MgCu₂(110) contact on BaSnO₃(110), fit 4
functional: r2SCAN+rVV10 with HSE06 band edges
remark: this method failed a lab check: a barrier's change between two metals on one substrate
Schottky barrier height for electrons: -0.367 eV
Schottky barrier height for holes: 2.95 eV